Within HSE06, C_N in β-trisilicon tetranitride (P63/m, #176) (on the N site with 3 Si neighbours at a mean 1.73 Å, net spin 0 μB at charge +1 and 1 μB at charge 0) is found to have a ΔQ in the one-dimensional configuration coordinate diagram (+1/0) of 3.45 amu^½ Å and a maximum ionic displacement between the +1 and 0 charge states of 0.63 Å.

Within vdW-DF2, Cu(111) with adsorbed ZrCl4 and no other surface species or termination layer (coverage 1.14 per nm², intact) (remark: the same calculation in r2SCAN+rVV10 missed its lab check) is found to have an adsorption energy, negative when adsorption is favourable of -0.25 eV.

Rh(CH2CHCH2)(CO)2(ads) on Rh(111) was studied in rev-vdW-DF2, where its ΔZPVE on adsorption equals 0 eV, its net charge of the adsorbed species by Bader analysis equals -0.11 e, its Δφ on adsorption at 1.01 nm² per adsorbate equals -0.55 eV and its highest harmonic wavenumber of the adsorbate equals 3114 1/cm.

adsorbed SiH4 + adsorbed F → adsorbed SiH3 + adsorbed HF on Si-terminated Mo3Si(110) was studied in rev-vdW-DF2 (remark: not checked against measurements), where its reaction energy relative to isolated adsorbed species, without coadsorbate interactions equals 1.17 eV.

Within PBE0-D3(BJ), the gas-phase reaction SiMe4 + HF → SiMe3F + CH4 is found to have a magnitude of the imaginary vibrational frequency at the first-order saddle point of 845 1/cm, a d(F-H) of the breaking bond in the transition state of 1.234 Å, a d(Si-C) of the breaking bond in the transition state of 2.193 Å, a RTS(C-H) for bond formation of 1.288 Å and a RTS(Si-F) for bond formation of 2.055 Å.

Within ωB97M-V//ωB97X-D3(BJ), the gas-phase dissociative ionization e⁻ + TiCp2Me → TiCpMe + Cp⁺ + 2 e⁻ (remark: not checked against measurements) is found to have a thermodynamic threshold energy at 0 K of 12.22 eV.

Within rev-vdW-DF2, CH2C(a) → CHC(a) + H(a) on the Al-terminated (100) face of RuAl (remark: this method missed its lab check) is found to have a reaction barrier measured from the adsorbed reactant of 0.81 eV.

Within r2SCAN, an O atom (bonded to 1 In and 2 Zn; to 1 In and 3 Zn without the defect; 3.80 Å from the defect) at interstitial H (charge +1; as a hydroxyl; nearest metals Zn at 2.5 Å, In at 2.5 Å, Zn at 2.8 Å, In at 2.8 Å and Zn at 2.8 Å) in non-crystalline In–Ga–Zn oxide with [In]:[Ga]:[Zn] = 1:3:6 (remark: not checked against measurements; a learned potential made the glass; without the cell's charged background, about 0.2 eV higher per unit of positive charge; with the core hole its sign may differ) is found to have an initial-state O 1s binding energy relative to the average for oxygen in the defect-free film of -0.53 eV and an initial-state contribution to the O 1s binding energy shift, referenced to the same atom with no defect present of -0.51 eV.

Tricarbonyl(cycloheptatriene)molybdenum adsorbed on a full inhibitor layer of butylphosphonic acid (bound by BuPO3H2 → PC4H10O3* + ½ H2; 5.6 per nm²), less one molecule per cell, on pristine TiN(100) (1.78 nm² cell) was studied in optB88-vdW//r2SCAN+rVV10 (remark: not checked against measurements; its electronic state is in doubt), where its non-dissociative adsorption energy (negative if bound) equals -0.73 eV.

Within HSE06-D3(BJ)//r2SCAN+rVV10, the etch step (*O)3Si(CH3) + HF(g) + H2O(g) → (*O)2SiF(CH3) + *OH + H2O(g) (HF breaking the Si-O back bond, with H2O as the proton's relay) on amorphous SiO2 slab with 4.1 Si-bound CH3 groups per nm² of surface (at the Si that starts bonded to O at 1.61, O at 1.64, O at 1.66 and C at 1.84 Å, whose 1.66 Å bond breaks, 1.45 nm² cell) (remark: one patch of a glass that a learned potential made; one site of one small amorphous model) is found to have a calculated electronic gap of the starting thin slab model, counting surface states of 6.96 eV, a position of the slab's highest filled level prior to reaction, with the vacuum level set to zero of -7.94 eV, a vacuum-aligned LUMO level of the starting slab of -0.98 eV and a calculated transition-state bandgap of the thin slab with surface states of 6.60 eV.

Within scalar-relativistic PBE0, an isolated neutral O–Ta atom pair (lowest electronic state found, spin-unrestricted) (remark: unlike r2SCAN's) is found to have a Nα − Nβ at R = 0.8 Å of 3 and a Nα − Nβ at R = 1.1 Å of 3.

The initial uptake of MoCl5 after the inhibitor benzenethiol (100 Pa; a full layer wherever it stays) on bare Mo(110) versus amorphous Si3N4 with 4.3 NH2 and 4.3 NH per nm² (precursor at 10 Pa) was studied in transition-state theory on r2SCAN+rVV10 (no better than guessing on published processes) (remark: this method missed its lab check on sticking probabilities; first steps on ideal surfaces, not a film's selectivity; one patch of a glass that a learned potential made; the limits are for a further step that takes 1 s or no time; the slab has a lower form; this approach missed its lab check on selectivity; uptake on Mo(110) may be too high; uptake on Si3N4 may be too high), where its lower bound on the uptake rate on Mo(110) relative to that on Si3N4 at 550 °C, as log10 equals 11.4 and its maximum log10 ratio of uptake rates, Mo(110) over Si3N4, at 550 °C (upper bound) equals 19.2.